## amorphous InGaZnO4 (cooled at 270 K/ps), Zn atom (bonded to 4 O; 3.85 Å from the defect) at an O vacancy (charge +2; the missing O was bonded to 1 In and 2 Zn; nearest metals Zn at 2.6 Å, Zn at 2.7 Å, In at 3.1 Å, Zn at 3.5 Å and Ga at 3.6 Å)
r2SCAN results
remark: such values missed their lab check; a learned potential made the glass; includes a lasting rearrangement of the glass
⁶⁷Zn C_Q: 24.0 MHz
asymmetry ηQ of the quadrupole coupling tensor: 0.19